Computed values

Crystal, System, Method, Remark, "Passivation reaction energy referenced to molecular O2 (EF at Si mid-gap, negative = exothermic) [eV]", "Passivation reaction energy (negative if exothermic) from H2O, releasing H2 (Fermi level at mid-gap of Si) [eV]"
triply Si-backbonded Si dangling-bond defect with additional O close to where HfO2 meets the (001) face of silicon, "0.6 Å into the Si from interface 1, the upper (001) face of Si against HfO2", HISS, "one site in one model; the site was built around H, so may be tight; a lower structure may be missing; the passivant also bonds to other atoms; not checked against measurements", -3.43, -0.67